DFT results

Within r²SCAN ΔSCF on r²SCAN+rVV10 geometries, an O atom (in C4H9O; bonded to C, and to Si of the surface) of reacted tBuOH (split into C4H9O (on Si) and H (on Ge)) on H-terminated Si₀.₅Ge₀.₅(100)-(2×1) (one H per dimer atom) (0.82 nm⁻² coverage) (remark: one random arrangement of the alloy; other products may be lower) is found to have a core-level O 1s binding energy (from the vacuum level of the adsorbate-free surface, calibrated to one measured line) of 536.12 eV.
Within LDA, ZrO₂ (polar orthorhombic, No. 29) doped with Zn and W on 3.12% and 3.12% of the cation sites respectively (σ = 0, Zr₃₀ZnWO₆₄ SQS (one configuration), homogeneous P reversal through Pbcm, O anions traversing the metal planes) (remark: not checked against measurements) is found to have a switching barrier of 127.7 meV per formula unit, an energy of the reversed state relative to the start, with the dopants left in place of -0.8 meV per formula unit and a spontaneous polarization (half the charge switched along c) of 67.3 μC/cm².
Re migration by the vacancy mechanism in Ti2AlN in P63/mmc (on Al's site, paired with a vacancy of Al) was studied in optB86b-vdW on r²SCAN geometries (remark: the same calculation in r2SCAN missed its lab check; diffusion in real samples may be far faster), where its activation energy of diffusion with equilibrium vacancies (against bulk Al) equals 4.14 eV.
Within DD-r²SCAN, a defect pair of zinc replacing aluminum and lithium replacing aluminum in AlN (aluminium nitride) (most stable geometry for each charge state) (remark: not checked against measurements) is found to have a lowest principal value of the elastic dipole (positive if it expands the crystal) (charge -1, Fermi level at the valence band top) of 2.6 eV, a middle principal value of the elastic dipole (positive if it expands the crystal) (charge -1, Fermi level at the valence band top) of 14.8 eV and a highest principal value of the elastic dipole (positive if it expands the crystal) (charge -1, Fermi level at the valence band top) of 17.8 eV.